Calculated properties

Mo(cyclo[CCHCHCHCH])Cp adsorbed on Mo(321) | optB88-vdW//rev-vdW-DF2 (remark: the same calculation in rev-vdW-DF2 missed its lab check) | formation energy relative to Mo(s), CH4(g) and H2(g) 7.69 eV
Si(CH3)(OC(CH3)(CHC(CH3)(O))) adsorbed on Ir(111) | rev-vdW-DF2 (remark: this method missed its lab check) | formation energy w.r.t. CH4(g) + SiH4(g) + H2O(g) + H2(g) 1.86 eV
O vacancy near the interface, SiO2 on Si3N4, at a depth of 2.7 Å in amorphous SiO2 from interface 1, 2-fold coordinated by Si, E_F = E_VBM of a-Si3N4, relative to molecular O2 | HSE06 (remark: one site in one model; not checked against measurements) | formation energy (q = +2) 4.45 eV | formation energy (q = +1) 5.27 eV | formation energy (q = 0) 6.38 eV | formation energy (q = -1) 10.13 eV | formation energy (q = -2) 14.64 eV
Al(CH3CH(CH2)CH3)3I adsorbed on Al-terminated Al3Ta(110) | rev-vdW-DF2 (remark: this method missed its lab check) | reaction energy to form it from solid aluminum and gaseous CH4, HI and H2 4.89 eV
single H2 molecule in an interstitial position in amorphous 5:1 In-Zn oxide, relative to H2 in the gas phase, Fermi level at the CBM, averaged over positions next to voids | HISS (remark: a learned potential made the glass; not checked against measurements) | defect formation energy (DFE) for q = 0, H2 in molecular form 0.16 eV
CH3N adsorbed on the Ni/Si termination of NiSi(111) | rev-vdW-DF2 (remark: this method missed its lab check) | energy of formation from CH4(g), NH3(g) and H2(g) 0.11 eV
near-interfacial V_O in an amorphous Al2O3/InGa3Zn2O8 bilayer, both layers amorphous, with the Fermi level at the a-InGa3Zn2O8 VBM and O2 molecules as reference state, 1.9 Å into a-Al2O3 from interface 1, bonds to 2 aluminum and 1 gallium | r2SCAN (remark: one site in one model; a nearby site is lower; a lower state of another sort isn't counted; a lower structure may be missing; not checked against measurements) | formation energy (q = +2) 0.74 eV
hydrogen-occupied oxygen vacancy (one H) in a-In-Ga-Zn-O, metal atomic ratio In:Ga:Zn = 1:3:6, 8-site average, 1 Ga + 3 Zn coordination, E_F = E_C, ½O2 and ½H2 references | HSE06 (remark: a learned potential made the glass; not checked against measurements) | defect formation energy, q = +1 3.37 eV